Calculated properties

According to GGA-PBEsol, SrPb3S4 (R-3m) (+1% uniaxial strain along [1-100], other dimensions held) (remark: without LO-TO splitting) has a highest zone-center phonon frequency of 242 cm⁻¹.

According to MACE-MPA-0+D3(BJ) (machine-learned potential), AuBi₂K₅ (R3̄m) (remark: without LO-TO splitting) has a highest zone-center phonon frequency of 148 cm⁻¹.

According to r²SCAN, GeInSb (P2₁3) (lattice fixed to that of AuGeSb) (remark: without LO-TO splitting) has a highest zone-center phonon frequency of 235 cm⁻¹.

At the GGA-PBEsol level, MoSi2-type Ti₂Zn (I4/mmm) (remark: without LO-TO splitting) shows a highest zone-center phonon frequency of 282 cm⁻¹.

According to GGA-PBEsol, Al4N3As (R-3m) (remark: without LO-TO splitting) has a highest zone-center phonon frequency of 752 cm⁻¹.

At the PET-OMAD-S (machine-learned potential) level, BiInNi (F4̄3m) (remark: without LO-TO splitting) shows a highest zone-center phonon frequency of 149 cm⁻¹.

At the Stillinger-Weber (force field) level, Cd₃Hg₂SeTe₄ (R3m) ((101̄0) biaxial strain, ε = -0.8%) (remark: without LO-TO splitting) shows a highest zone-center phonon frequency of 236 cm⁻¹.

At the r²SCAN level, AgF₆Ti (P1̄) (remark: without LO-TO splitting) shows a highest zone-center phonon frequency of 629 cm⁻¹.